Computed values

Crystal  Symmetry  System  Functional  Remark  Result
tetragonal NbCo₂Ru  P4/mmm  -  WC  -  electronic density of states near the Fermi level (within about 0.2 eV) 1.032 states/eV per atom; mean Fermi velocity ⟨v_F⟩ 3.294 10⁵ m/s
monoclinic TaMo₃N₄  P2/m  +2.25% uniaxial strain along [001]  revTPSS  -  electronic density of states near the Fermi level (within about 0.2 eV) 0.501 states/eV per atom
monoclinic CrFeAlSb  P2₁  -2% uniaxial strain along [001]  PBE  doubtful: the average over energy may be far from the value at the Fermi level itself, and can even change the other way  electronic density of states near the Fermi level (within about 0.2 eV) 0.565 states/eV per atom; spin polarization near the Fermi level -30.58 %
trigonal CoNiCu₂  P3m1  -1.6% biaxial strain in the (0001) plane  PBE  -  electronic density of states near the Fermi level (within about 0.2 eV) 0.646 states/eV per atom; spin polarization near the Fermi level -34.48 %; largest single-site spin moment (m_max) 1.656 μ_B
tetragonal BaPd₂P₂  I4/mmm  started as C2/m  PBE  doubtful  electronic density of states near the Fermi level (within about 0.2 eV) 0.425 states/eV per atom
VWSe4  -  sheet  r2SCAN+rVV10  -  electronic density of states near the Fermi level (within about 0.2 eV) 0.333 states/eV per atom; spin polarization near the Fermi level -28.84 %; largest single-site spin moment (m_max) 0.949 μ_B
orthorhombic RuTiO₄  Cmmm  -  PBEsol  -  electronic density of states near the Fermi level (within about 0.2 eV) 0.562 states/eV per atom; spin polarization near the Fermi level -36.82 %; largest single-site spin moment (m_max) 0.806 μ_B
θ-TaN  P-6m2  -2% biaxial strain in the (0001) plane  PBE  -  electronic density of states near the Fermi level (within about 0.2 eV) 0.030 states/eV per atom; strain energy 22.60 meV atom⁻¹; mean in-plane normal stress in the tension-positive convention -17.39 GPa
WGeSi  Cmcm  +1.6% uniaxial strain along [100], other dimensions held  LDA  doubtful  electronic density of states near the Fermi level (within about 0.2 eV) 0.154 states/eV per atom
orthorhombic MnFePdNi₅  Immm  +1.2% biaxial strain in the (010) plane  PBEsol  -  electronic density of states near the Fermi level (within about 0.2 eV) 0.758 states/eV per atom; spin polarization near the Fermi level -37.75 %; largest single-site spin moment (m_max) 3.235 μ_B; strain energy 3.948 meV atom⁻¹; mean in-plane normal stress in the tension-positive convention 4.646 GPa
TiSSe  -  isolated sheet  PBE  doubtful  electronic density of states near the Fermi level (within about 0.2 eV) 0.174 states/eV per atom
hexagonal ZrS₂  P6₃/mmc  -  LDA (VWN)  doubtful  electronic density of states near the Fermi level (within about 0.2 eV) 0.219 states/eV per atom
GaBNP  P3m1  -  LDA  -  electronic density of states near the Fermi level (within about 0.2 eV) 0.166 states/eV per atom; mean Fermi velocity ⟨v_F⟩ 11.61 10⁵ m/s
ScZrMo4  F-43m  at 10 GPa  BLYP  -  electronic density of states near the Fermi level (within about 0.2 eV) 0.662 states/eV per atom
MgRuP2  R3m  -  PBE  doubtful: the average over energy may be far from the value at the Fermi level itself, and can even change the other way  electronic density of states near the Fermi level (within about 0.2 eV) 0.858 states/eV per atom
tetragonal Pt₅GaP  P4/mmm  -  PBE  -  electronic density of states near the Fermi level (within about 0.2 eV) 0.161 states/eV per atom